Simulation summary

| Compound | Symmetry | Case | Method | Remark | Ionization energy [eV] |
|---|---|---|---|---|---|
| monoclinic CsRbGa2S4(100) surface | C2 | 7.1 Å slab | PBE+D4 | - | 4.48 |
| WMoTe4 | - | sheet | vdW-DF-cx | - | 4.94 |
| trigonal Pt2Se3Te | P3m1 | sheet, 1L | DFT-LDA | doubtful | 4.92 |
| rhombohedral SnBiSbSe4 | R3m | sheet, 1L | DFT-LDA | doubtful | 5.58 |